Calculated properties

## Ti5Cu in Cmmm
HSE06 hybrid DFT results
volume: 16.3 Å³ per atom

## BaY in P-3m1
r2SCAN meta-GGA results
volume: 43.6 Å³ per atom